DFT results

- Mg2CdY3PtCu2 (space group No. 38): DFT (LDA) (remark: doubtful: it includes the strain energy of another functional's geometry) E_mix (ref. Mg3Y3PtCu2 and Cd3Y3PtCu2, both P-62m) -9.133 meV per atom